First-principles data

With GGA-PBEsol, we obtain for the LaY₃In₂(110) surface (No. 26) (film thickness 14.0 Å) a D(E) averaged from about 0.2 eV below to about 0.2 eV above EF of 1.145 states/eV per atom.

With r²SCAN, we obtain for Bi substituting for S in germanium(IV) sulfide (GeS₂) (No. 122) (1/20 substitution) a total magnetic moment per cell of 1 μB and a largest atomic spin magnetic moment of 0.365 μB.

Calculations on TiWCoRu5Al4 (Pmm2) with r²SCAN yield a Co–neighbour distance averaged over the 8 closest atoms of 2.575 Å.

With HSE, we obtain for MnNiP (No. 129) a magnetic moment of 1.3 μ_B/atom.

Calculations on HfMoCN (No. 157) with GGA-PBEsol yield a bulk modulus K of 264 GPa.

With HSE, we obtain for the D024 TiPt₃(0001) surface (No. 194) (film thickness 6.7 Å) a D(E) averaged from about 0.2 eV below to about 0.2 eV above EF of 0.544 states/eV per atom.

With HSE, we obtain for the NbMnCoGa(110) surface (No. 216) (film thickness 6.2 Å) (remark: doubtful: it includes the strain energy of another functional's geometry) a surface energy γ of 1.1 J m⁻².

Calculations on HfNiAuAl (No. 164) with GGA-PBEsol yield a D(E) averaged from about 0.4 eV below to about 0.4 eV above EF of 0.449 states/eV per atom.

Calculations on Ti₂RhC (No. 166) with AM05 (remark: doubtful: it includes the strain energy of another functional's geometry) yield a formation energy of -0.8 eV per atom.

Calculations on BiSbSe₂Cl₂ (No. 6) with rVV10 yield a bulk modulus K of 25 GPa.

Calculations on ScCuSe2 (P3m1) with GGA-PBEsol yield a cell volume per atom of 20 Å³/atom.

Calculations on LaIrZn (No. 187) with HSE (remark: doubtful: it includes the strain energy of another functional's geometry) yield a formation energy of -0.6 eV per atom.

With GGA-PBEsol, we obtain for the (110) surface of Y2CoAg (P4/mmm) (7.1 Å film) a surface energy γ of 1.1 J m⁻².

Calculations on Ga₂Al₂P₃Sb (No. 6) with evGW0@r2SCAN yield a calculated largest spacing between adjacent energy levels near the Fermi level of 1.106 eV and a calculated highest occupied to lowest unoccupied eigenvalue gap of 1.106 eV.

Calculations on Bi₂SO₆ (No. 15) with HISS yield an effective mass of electrons of 0.57 m₀.

With HSE, we obtain for Nb₄Fe₂NiPtSn₄ (No. 82) a formation energy of -0.2 eV per atom.